Calculated properties

| crystal | space group | theory | remark | net spin moment [Bohr magnetons per atom] |
|---|---|---|---|---|
| GaFeAs$_2$ | No. 122 | r²SCAN | - | 0.0 |
| LaPt2CdIn | I-4m2 | GGA-PBEsol | - | 0.0 |
| TaCaO$_3$ | No. 63 | r2SCAN+rVV10 | - | 0.0 |
| ReGaBi$_2$O$_8$ | No. 6 | r²SCAN | - | 0.0 |
| Bi$_2$Rb$_2$O$_5$ | No. 123 | r²SCAN | - | 0.0 |
| CsAsF$_6$ | No. 148 | r²SCAN | - | 0.0 |
| Ra2AuTl | Amm2 | r²SCAN | - | 0.0 |
| TlH$_3$S$_2$ | No. 26 | r2SCAN+rVV10 | - | 0.0 |
| Mg3Ag12Cd3Al2 | R32 | r²SCAN | - | 0.0 |
| NaSnF3 | P63mc | GGA-PBEsol | - | 0.0 |
| Ti$_8$Nd$_8$O$_{19}$Se$_9$ | No. 123 | r²SCAN | 4f moments left out | 0.0 |
| ordered Rb$_{0.25}$Li$_{0.75}$Br | No. 121 | r²SCAN | - | 0.0 |
| LiCu2(BF4)F4 | P21/c | r2SCAN+rVV10 | - | 0.0 |
| ZnSb$_2$F$_8$ | No. 12 | HSE06+D3 | - | 0.0 |
| Re$_2$HfN | No. 139 | r²SCAN | - | 0.0 |
| BaGeH | Cmcm | r2SCAN+rVV10 | - | 0.0 |
| RbScBrCl2 | Cmcm | r2SCAN+rVV10 | - | 0.0 |
| SrLiIBr$_2$ | No. 194 | r²SCAN | - | 0.0 |
| Rb2AgAuH6 | I4/mmm | r²SCAN | - | 0.0 |
| BiSn$_2$K$_2$As | No. 31 | HSE | - | 0.0 |
| TlIBr2 | R-3m | r2SCAN+rVV10 | - | 0.0 |
| full-Heusler AlAu$_2$Sc | - | r²SCAN | - | 0.0 |
| PdDySb | No. 216 | r²SCAN | 4f moments left out | 0.0 |
| Ti4Mo3Zn | P4/mmm | r²SCAN | - | 0.0 |